First-principles data

| Crystal | Symmetry | System | Functional | Mean E_surf [J/m^2] | Azimuthally averaged mean surface stress (tensile > 0) [N/m] |
|---|---|---|---|---|---|
| Ga2VO4 | Imma | (001) surface, ending in Ga over 2 O and, on the other side, ending in Ga2O4 over Ga | DFT-r2SCAN | 1.01 | 1.6 |
| (001) orthorhombic ordered Sr0.5Ca0.5PdSn2 surface | No. 38 | Ca-terminated, with 2 Sn beneath and, on the other side, Sr-terminated, with 2 Sn beneath | DFT-r2SCAN | 0.58 | 0.5 |